Computed values

crystal  symmetry  case  theory  remark  result
Mo4Cr3WMn4Mg4  P-43m  -  PBEsol  doubtful  formation energy 0.4 eV/atom
In2Al5GaTe4S4  Cm  +1.2% biaxial strain in the (100) plane  r2SCAN+D3(BJ)  -  energy relative to the unstrained cell 2.356 meV/atom; mean in-plane stress, positive in tension 1.145 GPa